We ran one-shot HSE06 on r²SCAN+rVV10 orbitals and geometries on an unsupported slab model of β-Ga2O3(100) built from 6 cation layers of the C2/m crystal ((hkl) relative to a 12.2 Å × 3.0 Å × 5.8 Å cell, 2 × 1 in-plane supercell, adsorbate-free, 1 Sc on Ga sites per 35 Å² cell, dopants in the slab's central layers) (remark: not checked against measurements) and found that its solution energy (taking up bixbyite Sc2O3 and giving off β-Ga2O3) is 0.231 eV per Sc.